Simulation summary

With r²SCAN, we obtain for Cd2Mg2SSe3 [Amm2] a hole mass (harmonic mean over directions) of 0.451 m_e. Calculations on Ag2TlPO4 [I-42m] with AM05 yield a hole mass (harmonic mean over directions) of 1.405 m_e. Calculations on Sn3Ge2SiN8 [R3m] with optPBE-vdW yield a hole mass (harmonic mean over directions) of 0.689 m_e. Calculations on MoTeSe [Cm] with DFT-LDA yield a hole mass (harmonic mean over directions) of 1.116 m_e. Calculations on CsCaLaCl6 [P312] with DFT-LDA (remark: doubtful: it relaxed to a cell whose proportions differ from the given one's by over 8%) yield a hole mass (harmonic mean over directions) of 2.076 m_e, a shear modulus (Hill average) of 4.72 GPa, a Young's modulus (Hill average) of 12.61 GPa, an elastic constant C11 of 30.27 GPa and an elastic constant C12 of 20.19 GPa. Calculations on Mg2AsSbO6 [R-3] with r2SCAN+D3(BJ) yield a hole mass (harmonic mean over directions) of 1.195 m_e. With HISS+SOC, we obtain for CsMgAgS2 [Cmme] (remark: doubtful) a hole mass (harmonic mean over directions) of 0.791 m_e. Calculations on Na3VO4 [P-43m] with LAK (remark: doubtful) yield a hole mass (harmonic mean over directions) of 6.807 m_e. With r2SCAN+D3(BJ), we obtain for CdSbCl [P21/m] (remark: doubtful: it relaxed to a cell whose proportions differ from the given one's by over 8%) a hole mass (harmonic mean over directions) of 0.390 m_e, a shear modulus (Hill average) of 14.23 GPa, a Young's modulus (Hill average) of 37.04 GPa and a Poisson's ratio (Hill average) of 0.302. With LDA (VWN), we obtain for CsSnSb [R3m] (remark: doubtful: the gap is so narrow that the bands may be inverted) a hole mass (harmonic mean over directions) of 0.168 m_e. With r²SCAN, we obtain for Li2CaSiS4 [I-42m] a hole mass (harmonic mean over directions) of 0.723 m_e. Calculations on TaIrSi [F-43m] with WC yield a hole mass (harmonic mean over directions) of 0.689 m_e.